Simulation summary

Q: What does DFT-PBE give for CoPd (R-3m) (+2.25% uniaxial strain along [0001])?
A: The mean transverse strain is -0.487 %.

Task: estimate the DFT-PBE result for tetragonal CuBiSeO (P4/nmm) (+0.8% uniaxial strain along [100]) (remark: doubtful).
Answer: mean transverse strain -0.281 %

Q: What does DFT-PBEsol give for trigonal Ir3Ru4 (P3m1) (+0.75% uniaxial strain along [11-20])?
A: The mean transverse strain is -0.180 %.

Q: What does DFT-PBE give for tetragonal Zn5Se2Te3 (I-4m2) (+1.5% uniaxial strain along [001])?
A: The mean transverse strain is -0.504 %.

Task: estimate the DFT-r2SCAN result for Sr2MnO4 (I4/mmm) (+1% uniaxial strain along [110]).
Answer: mean transverse strain -0.216 %

Task: estimate the rev-vdW-DF2 result for trigonal MoWTe4 (P-3m1) (+2% uniaxial strain along [0001]).
Answer: mean transverse strain -0.126 %

Q: What does DFT-PBEsol give for Ta6AsP5 (P-62m) (+2% uniaxial strain along [0001])?
A: The mean transverse strain is -0.762 %.

Q: What does DFT-PBE give for B6P (R-3m) (-0.5% uniaxial strain along [0001])?
A: The mean transverse strain is 0.065 %.

Task: estimate the DFT-PBEsol result for hexagonal Y5Sb3 (P6_3/mcm) (-1% uniaxial strain along [1-100]).
Answer: mean transverse strain 0.279 %

Task: estimate the DFT-PBE result for SrFeCO2 (P4/mmm) (+1.5% uniaxial strain along [001]).
Answer: mean transverse strain -0.303 %

Q: What does DFT-PBEsol give for rhombohedral CoIr2Ru2 (R3m) (+4.5% uniaxial strain along [0001])?
A: The mean transverse strain is -0.666 %.

Task: estimate the DFT-PBE result for CuAu-ordered Ga2AsSb (P-4m2) (+0.5% uniaxial strain along [001]).
Answer: mean transverse strain -0.148 %

Q: What does PBE+D3(BJ) give for trigonal Ga8TeSe7 (P3m1) (+1.5% uniaxial strain along [11-20])?
A: The mean transverse strain is -0.358 %.

Q: What does DFT-PBEsol give for trigonal GeSi2 (P-3m1) (-2.4% uniaxial strain along [1-100])?
A: The mean transverse strain is 0.531 %.

Q: What does DFT-PBEsol give for rhombohedral Sn2CGe (R3m) (+2% uniaxial strain along [1-100])?
A: The mean transverse strain is -0.552 %.

Q: What does rev-vdW-DF2 give for CdI2-type FeBr2 (P-3m1) (-2% uniaxial strain along [11-20])?
A: The mean transverse strain is 0.512 %.